Computed values

formula & space group & theory & bulk modulus [GPa] \\
\hline
LaZnSi & No. 63 & PET-OMAD-S (machine-learned potential) & 78 \\
HfSn₂GeO₈ & No. 65 & MACE-MPA-0 (machine-learned potential) & 180 \\
BaNi₃ & No. 194 & PET-OMat-S (machine-learned potential) & 67 \\
MnCoFe2Pt4Pd2Ni2 & Pm & MACE-MPA-0 (machine-learned potential) & 186 \\